chlorine solute at the Σ11[1-10](113) symmetrical tilt grain boundary in face-centered cubic gold, Γ = 1/0.71 atoms/nm² by PBEsol (remark: only its sign in r2SCAN was checked against measurements) → ΔW_sep per solute atom (Rice-Wang), solute at the most stable site of either fracture surface, negative for embrittlement -2.41 eV
Te at the Cu Σ3 (111)[1-10] symmetric tilt GB (fcc), Γ = 1/0.66 atoms/nm² by r2SCAN (remark: only its sign was checked against measurements) → Rice-Wang change in work of separation per solute atom, solute left in its as-cleaved position (negative if embrittling) -2.70 eV, Δ(2γ_int), solute left at its as-cleaved site -0.65 J m-2
Σ5 (210)[001] symmetric tilt coincidence-site-lattice boundary in CsCl-type NiAl with Co occupying the Al site, Γ = 1/0.73 atoms/nm² by PBEsol (remark: not checked against measurements) → Rice-Wang change in work of separation per solute atom, solute left in its as-cleaved position (negative if embrittling) 0.77 eV
Ta-site Cu at the (11-22) twin boundary in TaN (WC structure type), Γ = 1/0.84 atoms/nm² by RPBE (remark: not checked against measurements) → ΔW_sep per solute atom (Rice-Wang), solute at the most stable site of either fracture surface, negative for embrittlement -0.83 eV
Si-site As at the (111) twin boundary in NiSi (MnP structure type), Γ = 1/1.14 atoms/nm² by PBEsol (remark: not checked against measurements; the cut leaves faces that lie above the crystal's plain ones) → Rice-Wang change in work of separation per solute atom, solute left in its as-cleaved position (negative if embrittling) -0.58 eV
Bi at the Σ19 (116)[1-10] symmetric tilt grain boundary in bcc Mo, Γ = 1/0.61 atoms/nm² by r2SCAN (remark: only its sign was checked against measurements) → ΔW_sep per solute atom (Rice-Wang), solute at the most stable site of either fracture surface, negative for embrittlement -2.70 eV, ΔW_sep (solute at its lowest-energy fracture-surface site) -0.71 J m-2
interstitial O at the metastable form of the coincidence interface of tetragonal MoSi2(110) with O-terminated α-quartz SiO2(0001), solute coverage 1 atom per 1.59 nm², 9:7 coincidence cell, 19° rotation, SiO2 strained 4.4% and 4% by RPBE (remark: the same calculation in r2SCAN missed its lab check; an idealized interface, with no sites tried inside the SiO2; the partner has distorted; the clean interface may be only metastable; on the faces it's nearly two separate defects; the conductor would break within itself first; the fracture surfaces are metastable; the bare oxygen-rich face may have a lower form) → free-surface minus interface segregation energy per solute atom (Rice-Wang, negative = embrittling), with the solute on the MoSi2 fracture surface 0.12 eV
fcc Ir Σ7 (321)[-111] symmetrical tilt boundary containing Zn, Γ = 1/0.83 atoms/nm² by RPBE (remark: only its sign in r2SCAN was checked against measurements) → Rice-Wang change in work of separation per solute atom, solute left in its as-cleaved position (negative if embrittling) -0.64 eV
Zr-substituted Hf site at the (-111) twin boundary of monoclinic-phase HfO2, q = 0, boundary area per solute 1.32 nm² by DD-PBE0 (remark: not checked against measurements) → Rice-Wang change in work of separation per solute atom, solute left in its as-cleaved position (negative if embrittling) 0.05 eV
F at the symmetric [1-210] tilt grain boundary with (20-21) boundary plane in hcp Ru, Γ = 1/0.72 atoms/nm² by r2SCAN (remark: only its sign was checked against measurements; the host has moments that may be an artifact) → Rice-Wang change in work of separation per solute atom, solute left in its as-cleaved position (negative if embrittling) -2.84 eV, Δ(2γ_int), solute left at its as-cleaved site -0.63 J m-2
Cu substitution for Si at the Si-terminated CoSi2(111) ∥ N-terminated wurtzite AlN(000-1) CSL interface, solute coverage 1 atom per 1.10 nm², 9:13 coincidence cell, 13.9° rotation, AlN strained 0.7% and 0.7% by PBEsol (remark: the same calculation in r2SCAN missed its lab check; an idealized interface, with no sites tried inside the AlN; the conductor would break within itself first; includes a transfer of charge that parted faces wouldn't have) → free-surface minus interface segregation energy per solute atom (Rice-Wang, negative = embrittling), with the solute on the AlN fracture surface 0.62 eV
P substituting for Ru at the Σ9 (221)[1-10] symmetric tilt grain boundary in CsCl-type RuAl, Γ = 1/0.80 atoms/nm² by r2SCAN (remark: not checked against measurements; the fracture surfaces are metastable) → ΔW_sep per solute atom (Rice-Wang), solute at the most stable site of either fracture surface, negative for embrittlement -1.51 eV, ΔW_sep (solute at its lowest-energy fracture-surface site) -0.30 J m-2, E_seg^FS (substitutional in bulk RuAl → lowest-energy site on either fracture surface, negative = bound) -3.39 eV
As substituting for Si at the coincidence interface of B20 CoSi(001) with two sheets of graphene, 0.77 nm² per solute atom, 4:15 coincidence of surface unit cells, 15° in-plane rotation, strain in graphene of 0.8% and -3% by rev-vdW-DF2 (remark: the same calculation in r2SCAN missed its lab check; an idealized interface, with no sites tried inside the graphene; the interface was relaxed in a higher electronic state) → free-surface minus interface segregation energy per solute atom (Rice-Wang, negative = embrittling), with the solute on the CoSi fracture surface -0.11 eV
Si-site B at the commensurate MoSi2(110)/TaN(0001) heterointerface, with tetragonal MoSi2 and N-terminated TaN of WC type, solute coverage 1 atom per 0.71 nm², 4:9 coincidence cell, 0.1° rotation, TaN strained 2.8% and 2.5% by RPBE (remark: the same calculation in r2SCAN missed its lab check; an idealized interface, with no sites tried inside the TaN; the fracture surfaces are metastable) → free-surface minus interface segregation energy per solute atom (Rice-Wang, negative = embrittling), with the solute on the MoSi2 fracture surface -0.22 eV
Cl substituting for Ni at the coincidence interface of Si-terminated NiSi2(111) with Si-terminated 3C-SiC(111), one solute atom per 1.13 nm², matched at 9:13 surface cells, rotated by 13.9°, SiC strained by 2.9% and 2.9% by r2SCAN (remark: this method missed its lab check; an idealized interface, with no sites tried inside the SiC; the conductor would break within itself first; includes a transfer of charge that parted faces wouldn't have) → free-surface minus interface segregation energy per solute atom (Rice-Wang, negative = embrittling), with the solute on the SiC fracture surface -3.95 eV, ΔW_sep/A, solute on the SiC fracture surface -0.56 J m-2
Σ5 (310)[001] symmetric tilt coincidence-site-lattice boundary in CsCl-type RhAl with Mg occupying the Rh site, Γ = 1/0.84 atoms/nm² by PBEsol (remark: not checked against measurements) → ΔW_sep per solute atom (Rice-Wang), solute at the most stable site of either fracture surface, negative for embrittlement -2.34 eV
Cu substituting for Al at the coincidence interface of RuAl(110) with Ti(0001), one solute atom per 1.26 nm², matched at 10:18 surface cells, rotated by 5.3°, Ti strained by -2.2% and -4.2% by PBEsol (remark: the same calculation in r2SCAN missed its lab check; an idealized interface, with no sites tried inside the Ti; a lower structure may exist; a lower, rearranged form isn't counted; the conductor would break within itself first) → free-surface minus interface segregation energy per solute atom (Rice-Wang, negative = embrittling), with the solute on the RuAl fracture surface 0.42 eV
Ti substituting for Si at the coincidence interface of tetragonal WSi2(110) with Ta-terminated WC-type TaN(0001), one solute atom per 0.71 nm², matched at 4:9 surface cells, rotated by 0.2°, TaN strained by 3.1% and 2.3% by PBEsol (remark: the same calculation in r2SCAN missed its lab check; an idealized interface, with no sites tried inside the TaN; the conductor would break within itself first) → free-surface minus interface segregation energy per solute atom (Rice-Wang, negative = embrittling), with the solute on the TaN fracture surface 1.76 eV
substitutional Cu on Al sites at the RuAl(110)/TaN(0001) interface (WC-type TaN, Ta-terminated), solute coverage 1 atom per 1.51 nm², 6:10 coincidence cell, 24.7° rotation, TaN strained 1.6% and -0.5% by PBEsol (remark: the same calculation in r2SCAN missed its lab check; an idealized interface, with no sites tried inside the TaN; the conductor would break within itself first) → free-surface minus interface segregation energy per solute atom (Rice-Wang, negative = embrittling), with the solute on the TaN fracture surface 1.53 eV
interstitial C at the coincidence interface of Al3Sc(111) with N-terminated wurtzite AlN(000-1), one solute atom per 1.16 nm², matched at 4:13 surface cells, rotated by 13.9°, AlN strained by 3.2% and 3.2% by r2SCAN (remark: this method missed its lab check; an idealized interface, with no sites tried inside the AlN; the conductor would break within itself first; the fracture surfaces are metastable) → free-surface minus interface segregation energy per solute atom (Rice-Wang, negative = embrittling), with the solute on the Al3Sc fracture surface 0.41 eV, ΔW_sep/A, solute on the Al3Sc fracture surface 0.06 J m-2
substitutional Mn on Sc sites at the Al3Sc(111)/TaN(0001) interface (WC-type TaN, Ta-terminated), solute coverage 1 atom per 0.87 nm², 1:4 coincidence cell, 0° rotation, TaN strained -1.6% and -1.6% by RPBE (remark: the same calculation in r2SCAN missed its lab check; an idealized interface, with no sites tried inside the TaN; the conductor would break within itself first) → free-surface minus interface segregation energy per solute atom (Rice-Wang, negative = embrittling), with the solute on the Al3Sc fracture surface 0.11 eV
interstitial B at the Σ3 (112)[1-10] symmetric tilt grain boundary in fluorite CoSi2, one solute atom per 1.04 nm² by PBEsol (remark: not checked against measurements; it's nearly two separate defects in one place; the fracture surfaces are metastable) → ΔW_sep per solute atom (Rice-Wang), solute at the most stable site of either fracture surface, negative for embrittlement -1.06 eV
W atom occupying one Al site at a Σ11 (113)/[1-10] symmetric tilt grain boundary in Cu3Au-type Al3Sc, Γ = 1/1.11 atoms/nm² by PBEsol (remark: not checked against measurements) → ΔW_sep per solute atom (Rice-Wang), solute at the most stable site of either fracture surface, negative for embrittlement 0.23 eV
Cu-decorated coherent Ir(111)/Ru(0001) interface, interfacial solute density of one atom per 0.77 nm², 1:1 surface cells in coincidence at 0°, ruthenium layer strained by 0.5% and 0.5% by r2SCAN (remark: this method missed its lab check; an idealized interface, with no sites tried inside the Ru; the conductor would break within itself first) → change in ideal work of separation per segregant atom, Rice-Wang thermodynamic model, segregant on the Ir fracture surface (negative if embrittling) -0.30 eV, change in ideal work of separation per area, solute remaining on the Ir surface -0.06 J m-2